Within HSE06 hybrid DFT, the C_O–Hᵢ pair in HfZrO₄ in Pc (at an O site coordinated by 2 Hf and 1 Zr (mean distance 2.11 Å), magnetic moment 1 μB in charge state 0 and 0 μB in charge state -1, metastable configuration in charge state -1) (remark: one charge is never the lowest (negative U); such energies were too low in their lab check) is found to have a vertical PL energy, conduction band electron captured by the defect at q = 0 of 1.70 eV and a Franck-Condon photoionization energy for electron release from charge -1 of 3.95 eV.
The N_O–Vac_O pair in monoclinic HfO₂ (4-fold Hf-coordinated O site (mean distance 2.20 Å) and 4-fold Hf-coordinated O site (mean distance 2.20 Å), total magnetic moment 1 μB for q = 0 and 0 μB for q = -1, metastable configuration for q = 0) was studied in r2SCAN meta-GGA (remark: the host also self-traps holes; such energies were too low in their lab check), where its photon energy of vertical emission on hole capture at charge -1, if radiative equals 2.33 eV and its E_abs for hole photoemission to the valence band from q = 0 (vertical) equals 4.13 eV.
Within r2SCAN meta-GGA, the Ti_Si–Vac_N pair in β-Si₃N₄ in P6₃/m (N sublattice position coordinated by 3 Si atoms, mean separation 1.73 Å, total spin magnetization 0 μB (charge state -1), 1 μB (charge state -2), metastable state of the -2 defect) (remark: such energies were too low in their lab check) is found to have a vertical PL energy, conduction band electron captured by the defect at q = -1 of 0.72 eV, a Franck-Condon photoionization energy for electron release from charge -2 of 1.97 eV, a photon energy of vertical emission on hole capture at charge -2, if radiative of 3.02 eV and an E_abs for hole photoemission to the valence band from q = -1 (vertical) of 4.27 eV.
Tc_Zr in monoclinic ZrO₂ in P2₁/c (M_tot = 3 μ_B at q = 0, M_tot = 2 μ_B at q = -1) was studied in r2SCAN meta-GGA (remark: such energies were too low in their lab check), where its vertical PL energy, conduction band electron captured by the defect at q = 0 equals 0.13 eV and its Franck-Condon photoionization energy for electron release from charge -1 equals 1.55 eV.